{"formula": "diamond cubic elemental silicon", "case": "nitrogen at a substitutional site (N_Si), charge 0, spin 1/2, about C3v symmetry, nucleus: Si with 4 Si at 2.35 to 2.36 Å, 5.83 Å from the atom with the most spin, mean of 3 alike", "xc": "HSE06", "remark": "the isotropic part lacks core polarization", "²⁹Si A-tensor principal component of least magnitude [MHz]": -15.5, "intermediate-magnitude principal value of the ²⁹Si hyperfine tensor [MHz]": -16.0, "²⁹Si HF tensor principal value A_ii (largest in magnitude) [MHz]": -21.7}